{"compound": "InMo6S8", "space_group": "R-3, rhombohedral", "method": "r²SCAN", "magnetic moment [μB per atom]": 0.0}
{"compound": "GeSSe(100) surface", "space_group": "I2_12_12_1, orthorhombic", "method": "HSE06, as a correction to r2SCAN+rVV10", "ionisation energy by HSE06 at the most stable face [eV]": 6.71, "electron affinity by HSE06 [eV]": 3.99}